First-principles data

r2SCAN+rVV10 with HSE06 band edges gives InSe(0001) [P6̄m2] with a hexagonal CdBr₂(0001) [4H polytype] overlayer a VBM of CdBr₂ relative to InSe of -2.24 eV and a CBM of CdBr₂ relative to InSe of 0.549 eV.